{"formula": "orthorhombic Mg3MoN4", "sg": "Pmn21", "xc": "G0W0 with spin-orbit coupling", "calculated energy band gap [eV]": 4.7}
{"formula": "orthorhombic MgSiN2", "xc": "DD-r²SCANH", "calculated energy band gap [eV]": 6.6, "observed": "band gap = 5.6 eV (X-ray emission and absorption)"}
{"formula": "rhombohedral Y6WO12", "sg": "R-3", "xc": "r²SCAN+rVV10", "calculated energy band gap [eV]": 3.5}
{"formula": "orthorhombic Ca4CrN4", "sg": "Pnma", "xc": "HSE06", "calculated energy band gap [eV]": 2.4}
{"formula": "cubic NaSrInWO6", "sg": "F-43m", "xc": "HSE06", "calculated energy band gap [eV]": 4.7}
{"formula": "monoclinic Ga2Sb2C4N2H16S7", "sg": "C2/c", "xc": "HSE06", "calculated energy band gap [eV]": 3.6}
{"formula": "Hg4ZnSe5", "sg": "R3m", "xc": "HSE06", "remark": "without spin-orbit coupling", "calculated energy band gap [eV]": 0.1}
{"formula": "rhombohedral BaCa2(AsO4)2", "sg": "R-3", "xc": "QSGW", "calculated energy band gap [eV]": 8.5}
{"formula": "zinc-blende HgTe", "xc": "HSE06", "calculated energy band gap [eV]": 0.0, "observed": "band gap = 0.0 eV (300 K)"}
{"formula": "monoclinic Ca2Nb2O7", "sg": "C2/m", "xc": "G0W0 with spin-orbit coupling", "calculated energy band gap [eV]": 6.6, "observed": "Ca2Nb2O7 (phase not stated): band gap = 4.3 eV (powder)"}
{"formula": "tetragonal NaZn(OH)3", "sg": "P42bc", "xc": "HSE06", "calculated energy band gap [eV]": 5.3}
{"formula": "gamma-Ge3N4", "xc": "r²SCAN+rVV10", "calculated energy band gap [eV]": 2.7}